DFT results

formula & space group & case & method & result \\
\hline
SnAsF & P3m1, trigonal & at 2 GPa & vdW-DF-cx & volume 20.2 Å³/atom \\
Ag-Al compound Ag₂Al₃ & P-3m1, trigonal & ε_[0001] = -1.5%, uniaxial & PET-OMat-S (machine-learned potential) & energy relative to the unstrained cell 1.342 meV/atom; uniaxial stress, positive in tension -1.621 GPa \\